Computed values

According to CHGNet 0.3.0 (machine-learned potential), gray antimony (Sb) (biaxially strained by +2% in the (0001) plane, cell otherwise fixed) has a lowest q = 0 optical phonon frequency ν_opt (minus sign if imaginary) of 71.35 cm^-1. According to MACE-MPA-0+D3(BJ) (machine-learned potential), InGa5P6 [Cm] has a lowest q = 0 optical phonon frequency ν_opt (minus sign if imaginary) of 56.56 cm^-1. At the PET-OMAD-S (machine-learned potential) level, tetragonal AlIn4PAs4 [I4mm] shows a lowest q = 0 optical phonon frequency ν_opt (minus sign if imaginary) of 15.54 cm^-1. According to GFN1-xTB (tight binding), hexagonal-diamond Ge [P63/mmc] (+2.4% biaxial strain in the (0001) plane) has a lowest q = 0 optical phonon frequency ν_opt (minus sign if imaginary) of 50.36 cm^-1. At the rigid-ion Morse (force field) level, SnGeO4 [I-4m2] (-1.2% uniaxial strain along [001]) shows a lowest q = 0 optical phonon frequency ν_opt (minus sign if imaginary) of 191.6 cm^-1. According to DFT (PBEsol), hexagonal diamond Si [P63/mmc] (uniaxial strain ε = -1.2% along [1-100]) has a lowest q = 0 optical phonon frequency ν_opt (minus sign if imaginary) of 92.81 cm^-1. At the MACE-MPA-0 (machine-learned potential) level, hexagonal SnInHgAu2 [P-6m2] shows a lowest q = 0 optical phonon frequency ν_opt (minus sign if imaginary) of 20.74 cm^-1. According to DFT (PBEsol), a 2D sheet of BiSbTe3 (+3% equibiaxial in-plane strain) has a lowest q = 0 optical phonon frequency ν_opt (minus sign if imaginary) of 42.11 cm^-1. At the DFT (PBEsol) level, rhombohedral BiTlSe2 [R-3m] shows a lowest q = 0 optical phonon frequency ν_opt (minus sign if imaginary) of 46.50 cm^-1. At the DFT (PBEsol) level, Li3OCl [Pm-3m] (+1.5% biaxial strain in the (111) plane) shows a lowest q = 0 optical phonon frequency ν_opt (minus sign if imaginary) of 134.8 cm^-1 and a direction-averaged optical dielectric constant of 3.224. At the PET-OMat-S (machine-learned potential) level, Ni4GeSi3 [R3] shows a lowest q = 0 optical phonon frequency ν_opt (minus sign if imaginary) of 104.8 cm^-1. At the DFT (PBE) level, a 2D sheet of MoSe2 (+0.5% in-plane uniaxial strain perpendicular to the shortest lattice vector) shows a lowest q = 0 optical phonon frequency ν_opt (minus sign if imaginary) of 161.3 cm^-1. According to PET-MAD-S 1.6 (machine-learned potential), tetragonal Ge3Sb5 [P4mm] has a lowest q = 0 optical phonon frequency ν_opt (minus sign if imaginary) of 52.84 cm^-1. According to DFT (r2SCAN), Ti3C2Ge [P63/mmc] has a lowest q = 0 optical phonon frequency ν_opt (minus sign if imaginary) of 84.40 cm^-1. According to SevenNet-0 (machine-learned potential), Rb3TaNb2O9 [Cm] has a lowest q = 0 optical phonon frequency ν_opt (minus sign if imaginary) of 54.91 cm^-1. According to PET-OMat-S (machine-learned potential), ZnIrP2 [R3m] has a lowest q = 0 optical phonon frequency ν_opt (minus sign if imaginary) of 49.49 cm^-1.